{"compound": "+2 charged peroxide defect (self-trapped holes) in amorphous InGaZnO4", "system": "Fermi level at the conduction band minimum, against the perfect film", "method": "HSE06", "remark": "a learned potential made the glass; not checked against measurements, and a related check on crystals missed", "standard deviation over sites at the top of the valence band of the formation energy (charge +2) [eV]": 0.34}
{"compound": "self-trapped holes (a peroxide at charge +2) in amorphous In-Ga oxide (In:Ga = 1:2)", "system": "Fermi level at the conduction band minimum, against the perfect film", "method": "DD-PBE0", "remark": "a learned potential made the glass; not checked against measurements, and a related check on crystals missed", "standard deviation over sites at the top of the valence band of the formation energy (charge +2) [eV]": 0.40}